formula	symmetry	theory	volume [Å³/atom]
Al2CuW	P4/mmm	DFT-LDA	13.5